Computed values

According to r2SCAN+rVV10, the band of the antisymmetric Si-O stretch of O bonded to two Si (one mode per cell) at the reacting site after the step O-H* + SiH3(NiPr2) → O-SiH3* + HNiPr2 on amorphous SiO2 slab bearing 4.1 OH per square nanometer of surface (1.5 nm² cell) (remark: such values missed their lab check in r2SCAN+rVV10; one small patch, and a learned potential made the glass; the product may have lower forms) has a harmonic normal-mode frequency of 1121 1/cm and a ν̃_harm with H replaced by ²H of 1112 1/cm.
At the HSE06 level, a complex of substitutional In on the Hf site and substitutional Ta on the Hf site (InHf–TaHf) in monoclinic hafnium(IV) oxide in P21/c, No. 14 (charge -1, spin 1/2, about C1 symmetry, nucleus: O with 1 Ta at 2.02 Å and 2 Hf at 2.07 to 2.12 Å, 2.02 Å from the atom with the most spin) shows an a_iso(¹⁷O) of 4.21 MHz, a uniaxial hyperfine constant b of the oxygen-17 nucleus (A∥ = a + 2b) of -2.97 MHz, a nuclear quadrupole coupling constant of ¹⁷O of -1.59 MHz, a quadrupole asymmetry parameter of 0.69, a Voronoi spin population of the atom of 0.029 electrons and a site-projected net spin of s character (PAW sphere) of -0.001 electrons.
At the r2SCAN ΔSCF on r2SCAN+rVV10 geometries level, a Co atom (bonded to 7 C, and to W of the surface) of intact adsorbed CoCp(CO)2 on clean W(110) surface (coverage 0.88 per nm²) (remark: its lab check passed, but had no case like this; its calibration, in a metal, may not carry over; at best metastable, as a reacted form is lower; less sure for a transition metal in a compound) shows an E_B(Co 2p3/2) (E_F = 0, calibrated to one experimental line) of 779.26 eV.
According to rev-vdW-DF2, the band of the antisymmetric deformation of CH3 bonded to Si (mixed with the antisymmetric deformation of CH3 bonded to N; umbrella of CH3 bonded to N; 7 modes per cell) at the reacting site after the step SiMe3(NMe2) → SiMe3* + NMe2* on Mo(110), with half a layer of O in threefold hollows (2×1) (1.1 nm² cell) (remark: such values missed their lab check in r2SCAN+rVV10; the product may have lower forms) has an intensity-weighted band centre (harmonic) of 1404 1/cm.
At the HSE06 on r2SCAN geometries level, interstitial tantalum atom at a 90° Shockley partial dislocation in elemental silicon (Si) in Fd-3m, No. 227 (Burgers vector 1/6⟨112⟩, line along ⟨110⟩, glide plane (111), core structure: glide set, with the single-period reconstruction, one defect per 15.4 Å of line) (remark: not checked against measurements) shows an equilibrium charge state q at the dislocation core for E_F = E_VBM + E_g/2 of 0.00 e, an equilibrium charge state q in the bulk for E_F = E_VBM + E_g/2 of 0.00 e, a (+1/0) transition level above the bulk valence band maximum for the defect at the dislocation core of 0.55 eV, a (+2/+1) transition level above the bulk valence band maximum for the defect in bulk material of 0.38 eV, a (+1/0) transition level above the bulk valence band maximum for the defect in bulk material of 0.55 eV and a (0/-1) transition level above the bulk valence band maximum for the defect in bulk material of 0.98 eV.
According to LAK with a full core hole on r2SCAN geometries, an O atom (neighbours Zn at 1.92 Å (which has 4 O), In at 2.04 Å (5 O), In at 2.07 Å (6 O), Ga at 2.33 Å (5 O)) in amorphous In-Ga-Zn oxide (In:Ga:Zn = 2:1:1) (defect-free, quenched sample 6, 1 eV broadening, energy scale calibrated to ZnO's measured peak) (remark: not checked against measurements; a learned potential made the glass) has an O K-edge XANES peak height (absolute cross section, peak 1 of 4) of 0.95 Mb, an O K-edge absorption cross section at the 2nd of 4 peaks of 0.93 Mb, a maximum cross-section of the 3rd of 4 peaks in the O K-edge absorption spectrum of 0.64 Mb and a cross section at the 4th of 4 maxima in the O K-edge XANES of 0.48 Mb.
According to PBEsol ΔSCF on HSE06 geometries, an O atom (bonded to 3 Hf at 2.06 to 2.14 Å; 1.9 Å from the defect's centre; 6.9 Å into the amorphous HfO2 from the interface) at an O vacancy (charge +2; 6.6 Å into the amorphous HfO2 from the interface) in a stack of HfO2 on Si(001) (remark: atoms' shifts narrowly missed their lab check; one small model of the interface) has a final-state contribution to the O 1s core-level shift relative to the same atom without the defect of -0.02 eV.
At the PBE0-D3(BJ)//ωB97X-D3(BJ) level, the gas-phase abstraction Rh(C2H4)2(acac) + NH2 → Rh(CH3C(O)CHC(CH2)O)(C2H4)2 + NH3 (acac: acetylacetonate) (remark: the same calculation in ωB97M-V missed its lab check on transition metals' reaction enthalpies) shows an enthalpy change from reactants to products at 298 K of -55.3 kJ/mol.
According to RPBE//r2SCAN+rVV10, the reaction B(C2H5)3(g) + H* → B(C2H5)2* + C2H6(g) (exchange with a surface group; the molecule's C atom bonds to the surface group's H atom, and the rest of the molecule stays on the surface) at a surface In atom on hydrogen-covered InN(0001) (H on three top atoms in four, 1.30 nm² cell) (remark: not checked against measurements) has an adsorption energy prior to reaction, negative for binding of 0.51 eV, a reaction energy from separated reactants to separated products of 0.14 eV, an energy of reaction from isolated reactants to adsorbed products, before any product desorbs of 0.27 eV and an energy needed to release the adsorbed product into the gas phase of -0.13 eV.
According to r2SCAN, an O atom (bonded to 3 Ga; 2.63 Å from the defect) at an O vacancy holding one H (charge +1; as H on metal; the missing O was bonded to 3 Ga; nearest metals Ga at 1.7 Å, Ga at 1.9 Å, Ga at 2.3 Å, Ga at 3.0 Å and Ga at 3.7 Å) in amorphous Ga2O3 (remark: such values missed their lab check; a learned potential made the glass) has a C_Q (e²qQ/h) of ¹⁷O of 5.83 MHz and a η (EFG) of 0.57.
According to rev-vdW-DF2, CH3 adsorbed on the (10-15) face of ruthenium with an existing adlayer of 1.8 EtCp/nm² (1.69 nm² cell) has a d(C_ads–Ru_surf), shortest of 2.16 angstrom, a d(H_ads–Ru_surf), shortest of 2.00 angstrom and a longest C–H bond in the adsorbed species of 1.15 angstrom.
According to r2SCAN+rVV10, initially bare Ir(100), after adsorbing 3.4 O per nm² (1.18 nm² cell) has a ⟨q_Bader⟩, added O, CN_Ir = 2 of -0.77 e and a mean O-Ir bond length for added O bonded to 2 Ir of 1.905 angstrom.
At the HSE06 level, antisite N on the B sublattice (NB) in cubic boron nitride (charge +1, spin 1/2, about C3v symmetry, nucleus: N with 4 B at 1.55 to 1.57 Å, 2.4 Å from the atom with the most spin, mean of 3 alike) shows a p-projected spin magnetization within the atom's PAW sphere of 0.015 electrons.
At the r2SCAN on HSE06 geometries level, Ga on Hf's site next to Ta on Hf's site in HfZrO4 in Pc (polar orthorhombic phase, Hf and Zr in alternate (001) planes, charge -1, spin 1/2, about C1 symmetry, nucleus: Hf with 7 O at 2.04 to 2.26 Å, 3.77 Å from the atom with the most spin) (remark: hardly checked against measurements for such a metal; the isotropic part lacks core polarization) shows an isotropic component of the ¹⁷⁷Hf hyperfine tensor of 2.38 MHz and an axial part (A∥ − A_iso)/2 of the ¹⁷⁷Hf hyperfine tensor of 0.42 MHz.
At the r2SCAN ΔSCF level, a complex of substitutional Mg on the Ga site and substitutional N on the As site (MgGa–NAs) in zincblende gallium monoarsenide in F-43m, No. 216 (charge -1, atom: N with 3 Ga at 2.02 Å and 1 Mg at 2.12 Å, part of the defect) (remark: such values missed their lab check; one k-point can split like atoms by about 0.3 eV) shows a N 1s binding energy minus that of nitrogen substituting for arsenic in charge state 0 of -0.65 eV, an initial-state N 1s binding-energy shift with respect to the N_As defect with charge 0 of -0.84 eV and a final-state screening term in ΔE_B(N 1s) relative to N_As(q = 0) of 0.19 eV.
According to r2SCAN+rVV10, the etch step (*Ge)(*GeF)2GeF + H2O(g) → (*Ge)(*GeF)GeF(OH) + *GeHF (H2O breaking the Ge-Ge chain bond) on Ge(110), with one F on each top Ge atom (1.36 nm² cell) has an outward supercell dipole with surface-bound products minus that of the starting surface of 0.19 e Å.